V2Ga (space group I4/mmm), on the lattice of V2Al by r2SCAN -> phonon-limited basal-plane resistivity at room temperature 20.94 uOhm cm, c-axis resistivity due to electron-phonon scattering at room temperature 131.4 uOhm cm, λ 0.441, mean free path of electrons at room temperature 3.800 nm
IrPt3 (space group P4/mmm) by PBEsol -> phonon-limited basal-plane resistivity at room temperature 10.58 uOhm cm, c-axis resistivity due to electron-phonon scattering at room temperature 13.34 uOhm cm, λ 0.529, mean free path of electrons at room temperature 4.641 nm
tetragonal Ti3MoGe2 (space group P4/mmm, #123) by r2SCAN -> phonon-limited basal-plane resistivity at room temperature 78.98 uOhm cm, c-axis resistivity due to electron-phonon scattering at room temperature 42.56 uOhm cm, λ 0.627, mean free path of electrons at room temperature 2.847 nm
hexagonal TaTiSi (space group P-62m, #189) by PBEsol (remark: doubtful) -> phonon-limited basal-plane resistivity at room temperature 93.00 uOhm cm, c-axis resistivity due to electron-phonon scattering at room temperature 111.1 uOhm cm, λ 0.372, mean free path of electrons at room temperature 3.073 nm